formula, space group, case, method, remark, ²⁹Si A-tensor principal component of least magnitude [MHz], ²⁹Si hyperfine parameter A2 (principal values ordered by magnitude) [MHz], ²⁹Si HF tensor principal value Aii (largest in magnitude) [MHz]
β-Si3N4, -, "O_i, charge +1, spin 1/2, about C1 symmetry, nucleus: Si with 4 N at 1.69 to 1.80 Å, 1.8 Å from the atom with the most spin, the lower in isotropic coupling's size of 2 such", HSE06, the isotropic part lacks core polarization, 14.0, 15.7, 16.8
diamond cubic Si, -, "Pt_Si–F_i complex, charge 0, spin 1/2, about Cs symmetry, nucleus: Si with 4 Si at 2.33 to 2.36 Å, 3.86 Å from the atom with the most spin, mean of 2 alike", HSE06, sensitive to the k-mesh; the isotropic part lacks core polarization, -18.4, -18.8, -27.9
α-quartz SiO2, P3221, "vacancy of Si next to interstitial H, charge 0, spin 1/2, about C1 symmetry, nucleus: Si with 4 O at 1.61 to 1.62 Å, 3.11 Å from the atom with the most spin", HSE06, the isotropic part lacks core polarization, 0.55, 0.56, -0.71
3C-SiC, F-43m, "V_C–V_Si complex, 3C polytype, charge +1, spin 3/2, about C3v symmetry, nucleus: Si with 4 C at 1.85 to 1.89 Å, 1.85 Å from the atom with the most spin, mean of 3 alike", HSE06, a state with opposed spins is lower; not HSE06's ground state; the isotropic part lacks core polarization, 10.9, 10.9, 11.2